Calculated properties

Calculations on Ba₃SrAu₂O (Immm, no. 71) with r2SCAN yield a DOS within ~0.4 eV of E_F of 0.722 states/eV per atom.
Calculations on Ge substituting for Al (4-fold site) in La2Pd4ZnAl3 (C222) (1 in 9) with r2SCAN yield a DOS within ~0.4 eV of E_F of 0.602 states/eV per atom.
With HSEsol, we obtain for a Sn atom occupying a Si lattice site in Ir₂Si (Pnma, no. 62) (1 out of 8) a DOS within ~0.4 eV of E_F of 0.318 states/eV per atom.
Calculations on a Mg atom occupying an In lattice site in Ta₃In (Pm-3n, no. 223) (1 out of 8) with HSE06 yield a DOS within ~0.4 eV of E_F of 0.998 states/eV per atom.
With PBEsol, we obtain for Pd substituting for Ru in V5RuGe2 (P-4m2) (1 in 4) a DOS within ~0.4 eV of E_F of 0.667 states/eV per atom.
Calculations on the neutral Ga vacancy in V₅Ga₂Si (Fmmm, no. 69) (32-atom simulation cell) with LDA yield a DOS within ~0.4 eV of E_F of 0.724 states/eV per atom.
With SCAN, we obtain for Ru4Ir (P-6m2) a DOS within ~0.4 eV of E_F of 0.771 states/eV per atom.
Calculations on Na2RuF6 (P-31m) with BEEF-vdW yield a DOS within ~0.4 eV of E_F of 0.417 states/eV per atom, a spin polarization P close to the Fermi level of -99.81 % and a largest atomic spin magnetic moment of 1.549 μB.
With PBEsol, we obtain for an In atom occupying a Ge lattice site (site 6 of 8) in Sn₅Ge₈Si (Imm2, no. 44) (1 out of 16) a DOS within ~0.4 eV of E_F of 0.137 states/eV per atom.
Calculations on the neutral Ir vacancy in TiIr₂Cu (P4/mmm, no. 123) (32-atom simulation cell) with r2SCAN yield a DOS within ~0.4 eV of E_F of 0.676 states/eV per atom.
With HSEsol, we obtain for a B atom occupying a C lattice site (site 5 of 6) in HfTaNbC₃ (P3m1, no. 156) (1 out of 24) (remark: doubtful: this method may have relaxed the cell to another structure than the given one) a DOS within ~0.4 eV of E_F of 0.265 states/eV per atom.
Calculations on a Se atom occupying a Te lattice site (site 2 of 2) in mitrofanovite Pt₃Te₄ (1 out of 16) with rev-vdW-DF2 yield a DOS within ~0.4 eV of E_F of 0.334 states/eV per atom.